Computed values

We ran HSE06 on r²SCAN geometries on GaAlAs<sub>2</sub> in the P-4m2 structure with 6.25% substitution of Ga by Zn (6.8×10²⁰ cm⁻³) (ordered alloy, periodic array of neutral dopants, at the undoped r2SCAN lattice, no spin-orbit coupling) (remark: not checked against measurements) and found that its Fermi level depth below the valence band maximum (undoped host, rigid-band approximation, same hole concentration) is 0.188 eV and its rigid-band DOS at E<sub>F</sub> of the host at the same p-type carrier concentration is 5.7e+21 per eV per cm³.
When F-43m GaAs containing 3.4×10²⁰ cm⁻³ of Hg_Ga defects (1.56% of Ga sites) (periodic array of neutral dopants, at the undoped r2SCAN lattice, no spin-orbit coupling) is calculated with LAK on r²SCAN geometries (remark: not checked against measurements), the Fermi level depth below the valence band maximum (undoped host, rigid-band approximation, same hole concentration) is 0.141 eV and the rigid-band DOS at E<sub>F</sub> of the host at the same p-type carrier concentration is 3.7e+21 per eV per cm³.
We ran LAK on r²SCAN geometries on GaAlAs<sub>2</sub> in the P-4m2 structure with 3.12% substitution of Al by Mg (3.4×10²⁰ cm⁻³) (ordered alloy, periodic array of neutral dopants, at the undoped r2SCAN lattice, no spin-orbit coupling) (remark: not checked against measurements) and found that its Fermi level position below the valence band maximum of the undoped host at the same hole concentration with a jellium background is 0.120 eV.
We ran LAK on r²SCAN geometries on GaAlAs<sub>2</sub> in the P-4m2 structure with 3.12% substitution of Ga by Zn (3.4×10²⁰ cm⁻³) (ordered alloy, periodic array of neutral dopants, at the undoped r2SCAN lattice, no spin-orbit coupling) (remark: not checked against measurements) and found that its Fermi level position below the valence band maximum of the undoped host at the same hole concentration with a jellium background is 0.120 eV.
When AlP (F-43m) with Zn on 6.25% of the Al sites (1.5×10²¹ cm⁻³) (periodic array of neutral dopants, at the undoped r2SCAN lattice, no spin-orbit coupling) is calculated with DFT-r2SCAN (remark: not checked against measurements), the Fermi level position below the valence band maximum of the undoped host at the same hole concentration with a jellium background is 0.206 eV.
We ran TASK on r²SCAN geometries on F-43m BP containing 6.7×10²⁰ cm⁻³ of Ge_P defects (1.56% of P sites) (periodic array of neutral dopants, at the undoped r2SCAN lattice, no spin-orbit coupling) (remark: not checked against measurements) and found that its E<sub>V</sub> − E<sub>F</sub> is 0.246 eV and its depth of the Fermi level below the CBM is 1.634 eV.
When ZnTe (F-43m) at 6.25% As occupancy of the Te site (1.1×10²¹ As atoms per cm³) (periodic array of neutral dopants, at the undoped r2SCAN+rVV10 lattice, no spin-orbit coupling) is calculated with LAK on r²SCAN geometries (remark: not checked against measurements), the Fermi level position below the valence band maximum of the undoped host at the same hole concentration with a jellium background is 0.251 eV.
We ran TASK on r²SCAN geometries on F-43m GaSb containing 5.5×10²⁰ cm⁻³ of Ge_Sb defects (3.12% of Sb sites) (periodic array of neutral dopants, at the undoped r2SCAN+rVV10 lattice, no spin-orbit coupling) (remark: not checked against measurements) and found that its Fermi level depth below the valence band maximum (undoped host, rigid-band approximation, same hole concentration) is 0.272 eV and its rigid-band DOS at E<sub>F</sub> of the host at the same p-type carrier concentration is 3.2e+21 per eV per cm³.
We ran DFT-r2SCAN on F-43m GaP containing 3.9×10²⁰ cm⁻³ of Si_P defects (1.56% of P sites) (periodic array of neutral dopants, at the undoped r2SCAN lattice, no spin-orbit coupling) (remark: not checked against measurements) and found that its Fermi level depth below the valence band maximum (undoped host, rigid-band approximation, same hole concentration) is 0.137 eV and its rigid-band DOS at E<sub>F</sub> of the host at the same p-type carrier concentration is 4.3e+21 per eV per cm³.
We ran TASK on r²SCAN geometries on F-43m AlSb containing 2.7×10²⁰ cm⁻³ of Mg_Al defects (1.56% of Al sites) (periodic array of neutral dopants, at the undoped r2SCAN+rVV10 lattice, no spin-orbit coupling) (remark: not checked against measurements) and found that its Fermi level position below the valence band maximum of the undoped host at the same hole concentration with a jellium background is 0.115 eV.
When F-43m InP containing 3.1×10²⁰ cm⁻³ of Hg_In defects (1.56% of In sites) (periodic array of neutral dopants, at the undoped r2SCAN+rVV10 lattice, no spin-orbit coupling) is calculated with LAK on r²SCAN geometries (remark: not checked against measurements), the Fermi level depth below the valence band maximum (undoped host, rigid-band approximation, same hole concentration) is 0.106 eV and the rigid-band DOS at E<sub>F</sub> of the host at the same p-type carrier concentration is 4.4e+21 per eV per cm³.
We ran LAK on r²SCAN geometries on F-43m CdTe containing 9.0×10²⁰ cm⁻³ of Sb_Te defects (6.25% of Te sites) (periodic array of neutral dopants, at the undoped r2SCAN+rVV10 lattice, no spin-orbit coupling) (remark: not checked against measurements) and found that its E<sub>V</sub> − E<sub>F</sub> is 0.147 eV and its depth of the Fermi level below the CBM is 1.428 eV.
We ran TASK on r²SCAN geometries on Si<sub>3</sub>Ge in the P-4m2 structure with 6.25% substitution of Ge by Tl (7.5×10²⁰ cm⁻³) (ordered alloy, periodic array of neutral dopants, at the undoped r2SCAN lattice, no spin-orbit coupling) (remark: not checked against measurements) and found that its Fermi level depth below the valence band maximum (undoped host, rigid-band approximation, same hole concentration) is 0.318 eV and its rigid-band DOS at E<sub>F</sub> of the host at the same p-type carrier concentration is 4e+21 per eV per cm³.
We ran LAK on r²SCAN geometries on SiGe (F-43m) at 6.25% Be occupancy of the Si site (1.5×10²¹ Be atoms per cm³) (ordered alloy, periodic array of neutral dopants, at the undoped r2SCAN lattice, no spin-orbit coupling) (remark: not checked against measurements) and found that its Fermi level position below the valence band maximum of the undoped host at the same hole concentration with a jellium background is 0.655 eV.
When C_N-doped cubic BN (F-43m) at 6.25% N-site occupancy (5.3×10^21 cm^-3) (periodic array of neutral dopants, at the undoped r2SCAN lattice, no spin-orbit coupling) is calculated with LAK on r²SCAN geometries (remark: not checked against measurements; the Fermi level is uncertain), the E<sub>V</sub> − E<sub>F</sub> is 0.388 eV and the depth of the Fermi level below the CBM is 5.562 eV.
When InAlP<sub>2</sub> in the P-4m2 structure with 3.12% substitution of In by Be (3.4×10²⁰ cm⁻³) (ordered alloy, periodic array of neutral dopants, at the undoped r2SCAN lattice, no spin-orbit coupling) is calculated with DFT-r2SCAN (remark: not checked against measurements), the Fermi level position below the valence band maximum of the undoped host at the same hole concentration with a jellium background is 0.151 eV.
When GaAlAs<sub>2</sub> (P-4m2) at a substitutional Si doping level of 1.4×10²¹/cm³ (6.25% of As positions) (ordered alloy, periodic array of neutral dopants, at the undoped r2SCAN lattice, no spin-orbit coupling) is calculated with LAK on r²SCAN geometries (remark: not checked against measurements), the Fermi level depth below the valence band maximum (undoped host, rigid-band approximation, same hole concentration) is 0.285 eV and the rigid-band DOS at E<sub>F</sub> of the host at the same p-type carrier concentration is 7.7e+21 per eV per cm³.
We ran HSE06 on r²SCAN geometries on BP (F-43m) with Si on 1.56% of the P sites (6.7×10²⁰ cm⁻³) (periodic array of neutral dopants, at the undoped r2SCAN lattice, no spin-orbit coupling) (remark: not checked against measurements) and found that its Fermi level position below the valence band maximum of the undoped host at the same hole concentration with a jellium background is 0.234 eV.
When GaP (F-43m) at 6.25% Cd occupancy of the Ga site (1.5×10²¹ Cd atoms per cm³) (periodic array of neutral dopants, at the undoped r2SCAN lattice, no spin-orbit coupling) is calculated with LAK on r²SCAN geometries (remark: not checked against measurements), the Fermi level depth below the valence band maximum (undoped host, rigid-band approximation, same hole concentration) is 0.324 eV and the rigid-band DOS at E<sub>F</sub> of the host at the same p-type carrier concentration is 7.6e+21 per eV per cm³.
When SiGe (F-43m) with Be on 3.12% of the Ge sites (7.3×10²⁰ cm⁻³) (ordered alloy, periodic array of neutral dopants, at the undoped r2SCAN lattice, no spin-orbit coupling) is calculated with LAK on r²SCAN geometries (remark: not checked against measurements), the Fermi level position below the valence band maximum of the undoped host at the same hole concentration with a jellium background is 0.439 eV.
We ran LAK on r²SCAN geometries on diamond-cubic Ge (Fd-3m) with 3.12% of its atoms replaced by Be (1.4×10²¹ cm⁻³) (periodic array of neutral dopants, at the undoped r2SCAN lattice, no spin-orbit coupling, conduction band edge taken at L) (remark: not checked against measurements) and found that its Fermi level depth below the valence band maximum (undoped host, rigid-band approximation, same hole concentration) is 0.717 eV and its rigid-band DOS at E<sub>F</sub> of the host at the same p-type carrier concentration is 7e+21 per eV per cm³.
When boron-doped diamond (Fd-3m, 0.781% of C sites substituted, 1.4×10²¹ cm⁻³) (periodic array of neutral dopants, at the undoped r2SCAN lattice, no spin-orbit coupling) is calculated with DFT-r2SCAN (remark: not checked against measurements), the E<sub>V</sub> − E<sub>F</sub> is 0.325 eV and the depth of the Fermi level below the CBM is 4.551 eV.
We ran LAK on r²SCAN geometries on GaP (F-43m) at 6.25% Si occupancy of the P site (1.5×10²¹ Si atoms per cm³) (periodic array of neutral dopants, at the undoped r2SCAN lattice, no spin-orbit coupling) (remark: not checked against measurements) and found that its Fermi level depth below the valence band maximum (undoped host, rigid-band approximation, same hole concentration) is 0.324 eV and its rigid-band DOS at E<sub>F</sub> of the host at the same p-type carrier concentration is 7.6e+21 per eV per cm³.
When AlSb (F-43m) at 6.25% Si occupancy of the Sb site (1.1×10²¹ Si atoms per cm³) (periodic array of neutral dopants, at the undoped r2SCAN+rVV10 lattice, no spin-orbit coupling) is calculated with DFT-r2SCAN (remark: not checked against measurements), the Fermi level position below the valence band maximum of the undoped host at the same hole concentration with a jellium background is 0.271 eV.